DFT results

DFT-r2SCAN predicts that cubic perovskite BaNbO3(210) has a work function Φ of 2.13 eV.

DFT-HSE06 predicts that SrInIO6 (P-31c, trigonal) has a calculated E_gap of 4.25 eV.